DFT results

| crystal | symmetry | method | V/N [Å³/atom] |
|---|---|---|---|
| beryllium arsenide (Be3As2) | P-4m2 | r²SCAN | 15 |
| rubidium copper selenide RbCu3Se2 | C2 | r2SCAN+rVV10 | 20 |
| ordered Hg0.5Zn0.5O | R-3m | HSE06 | 14 |
| ytterbium platinum gold boride YbPt2AuB | P4mm | r²SCAN | 16 |